monolayer hexagonal BN (h-BN), freestanding, one impact of a neutral 5 eV F atom, along the surface normal, projectile path 0.71 Å from B and 0.73 Å from N, each at the top of the surface, 0 K slab, depths from the highest atom of the host, negative above it; r²SCAN molecular dynamics (remark: one trajectory, not a mean); depth coordinate of the projectile at time 115 fs: -1.39 Å; depth coordinate of the projectile at time 156.8 fs: -1.38 Å; depth coordinate of the projectile at time 198.7 fs: -1.49 Å
hafnium zirconium oxide HfZrO4 (Pc), Ta–Mg defect pair (Ta_Hf–Mg_Hf), polar orthorhombic phase, Hf and Zr in alternate (001) planes, charge 0, spin 1/2, about C1 symmetry, nucleus: O with 2 Zr at 2.05 to 2.13 Å and 1 Hf at 2.15 Å, 2.8 Å from the atom with the most spin; DFT-HSE06; oxygen-17 hyperfine interaction tensor eigenvalue closest to zero: -1.11 MHz; intermediate-magnitude principal value of the ¹⁷O hyperfine tensor: -1.21 MHz; principal component of A(¹⁷O) with the largest absolute value: -13.1 MHz; core correction A_1c to the ¹⁷O Fermi-contact hyperfine coupling: 3.08 MHz
gallium phosphide GaP, substitutional Hf impurity at the Ga site, charge -1, spin 1, about C3v symmetry, nucleus: P with 3 Ga at 2.34 Å and 1 Hf at 2.48 Å, 2.48 Å from the atom with the most spin, mean of 3 alike; PBEsol on HSE06 geometries (remark: the isotropic part lacks core polarization; in a test radical the isotropic part was over 25% off the all-electron value); ³¹P isotropic hyperfine interaction a_iso: -30.4 MHz; ³¹P anisotropic hyperfine coupling constant b (A∥ = a + 2b): -0.64 MHz
Ir(cyclo[CCH2CH2CHCHCH2CH2CH])(MeCp) adsorbed on Ir(100); optB88-vdW//rev-vdW-DF2 (remark: the same calculation in rev-vdW-DF2 missed its lab check; an adsorbate's ring lies on the surface, and has nearly left its metal); formation energy (reference species: Ir(s), CH4(g), H2(g)): 10.43 eV
interstitial H near the Al2O3/In-terminated InP(001) interface, 6.1 Å into the InP from interface 2, the lower cation-terminated (001) face of InP against Al2O3, bonded to 1 P at charge +1, bonded to 1 In at charge -1, Fermi level at the VBM of InP, against H2 molecules; HISS (remark: one site in one model; its depth differs with its charge; not checked against measurements); E^f (q = -1): 2.96 eV
bare monoclinic HfO2(001), F atom (bonded to Xe, and to Hf of the surface) of intact adsorbed XeF2, coverage 0.95 per nm²; r²SCAN on r²SCAN+rVV10 geometries (remark: the surface is metastable, as it has a lower form; at best metastable, as a reacted form is lower; less sure, as electrons probably drifted into a level that the hole pulls down); net Bader charge of the core-ionized fluorine atom, core-hole charge included: -0.02 e; Bader electrons gained by the adsorbate upon core-hole creation (overestimates the charge transfer): 0.25
gaseous SeCl(NMe2), name: chloro(dimethylamido)selenium; PBE0-D3(BJ)//ωB97X-D3(BJ) (remark: not checked against measurements; the ion is at best metastable); adiabatic ionization energy: 8.01 eV
α-cristobalite SiO2(101) with a single-silanol density of 4.9 nm⁻², band of the O-H stretch of weakly hydrogen-bonded OH bonded to B (one mode per cell) at the reacting site before the step B-O-H* + Hf(NMe2)4 → B-O-Hf(NMe2)3* + HNMe2 (earlier: BCl3 binds at O-H and loses Cl as HCl, then H2O replaces the grafted group's Cl with OH, releasing HCl (twice)), in-plane cell area of 1.6 nm²; rev-vdW-DF2 (remark: not checked against measurements); out-of-plane IR intensity per cell: 31 km/mol
a-In–Ga–Zn–O with cation ratio In:Ga:Zn = 3:1:1, Ga atom (neighbours O at 1.81, 1.83, 1.89 and 1.91 Å; nearest metal Ga at 2.63 Å; 2.86 Å from the defect) at an O vacancy (charge +2; the missing O was bonded to 2 In, 1 Ga and 1 Zn; nearest metals Zn at 2.3 Å, In at 2.5 Å, In at 2.7 Å, Ga at 2.9 Å and In at 3.1 Å); HSE06 ΔSCF on r²SCAN geometries (remark: not checked against measurements; a learned potential made the glass; without the cell's charged background, about 0.2 eV higher per unit of positive charge); Ga 2p binding energy relative to the average for gallium in the defect-free film: 0.22 eV
splitting of the silicon model compound Si(OH)3-SiH2F at the Si-Si bond by HF in water, explicit solvation by 3 further H2O, 1 mol dm⁻³ etchant, by an associative mechanism; LC-ωPBE-D3(BJ)/SMD//B3LYP-D4 (remark: this method missed its lab check; the change with temperature is unreliable); log10 of the pseudo-first-order Eyring rate constant per bond in s⁻¹ at 80 °C and 1 mol/L etchant: -3.0
the reaction CH3CH(CH3)OH* → CH3C(CH3)OH* + H* on Ru(0001) precovered with 5.9 CH3 per nm², 1.02 nm² cell; harmonic transition-state theory on RPBE//rev-vdW-DF2 (remark: may be too fast, as any rise to the separated fragments isn't counted); log10 of the unblocked reaction probability per gas-surface encounter at 300 °C (no blocking by the layer): -22.6
reconstructed OH-terminated amorphous InGaZnO4 after substitution of OH by Cl at an areal density of 3.4 nm⁻², recoil ejection of InCl from the surface, single-trajectory MD, 14.02 eV recoil of the whole InCl group along the outward surface normal, 4 In-O bonds to the surface, In 1.89 Å below the highest atom, 1.16 nm² cell, 0 K, departing fragment including ligands taken along by the kicked atoms and excluding any that broke off; r²SCAN molecular dynamics (remark: a learned potential made the glass); force opposing the fragment's departure at 13.3 fs: 4.02 eV/Å; force opposing the fragment's departure at 25.3 fs: 3.62 eV/Å; force opposing the fragment's departure at 40.3 fs: 3.81 eV/Å; force opposing the fragment's departure at 55.3 fs: 4.29 eV/Å; force opposing the fragment's departure at 73.3 fs: 4.12 eV/Å; force opposing the fragment's departure at 95.8 fs: 2.41 eV/Å
gaseous Mo(CO)4(py)⁻, doublet, anion of: tetracarbonyl(pyridine)molybdenum; ωB97X-D3(BJ); highest Hirshfeld spin density on any one CO ligand: 0.24; Hirshfeld spin population of the py ligand: 0.15
aluminum nitride AlN, vacancy–Zn defect pair (V_Al–Zn_Al), M_tot = 2 μ_B at q = -2, M_tot = 1 μ_B at q = -3, metastable state at q = -3; DD-r²SCAN (remark: the pair isn't bound at some charges; such values missed their lab check); Franck–Condon relaxation energy in charge state -2 after a vertical transition from charge state -3: 0.79 eV; S_HR in charge state -2, from the geometry of charge state -3: 11; effective phonon energy at charge -2, -2/-3 configuration coordinate: 61 meV; Franck–Condon relaxation energy in charge state -3 after a vertical transition from charge state -2: 0.85 eV; S_HR in charge state -3, from the geometry of charge state -2: 12; effective phonon energy at charge -3, -2/-3 configuration coordinate: 67 meV
cyclo[C(CHCH3)CHCHCHCH] adsorbed on Ru/Si-terminated CsCl-type RuSi(110) precovered with 12.3 Si per nm², in-plane cell area 0.97 nm²; rev-vdW-DF2; q_Bader(ads): -1.20 e; Δφ on adsorption: -0.35 eV; highest harmonic wavenumber of the adsorbate: 3122 cm⁻¹
MnCl2(10-14), reaction Mn(CH3CN)* + CH3CN(g) → Mn(CH3CN)2* at a top Mn atom (originally bonded to 5 Cl), 1.58 nm² cell; r²SCAN+rVV10 (remark: not checked against measurements; a state may be metastable); ΔE_uptake of the ligand: -0.61 eV